- ZrCuAu (P-6m2): r2SCAN bulk modulus B_0 142 GPa
- Cr2Fe3Ge2 (R3m): r2SCAN bulk modulus B_0 116 GPa
- ScCrRu4Ga2 (P4/mmm): r2SCAN bulk modulus B_0 221 GPa
- Ca2BN2F (Pnma): r2SCAN bulk modulus B_0 84 GPa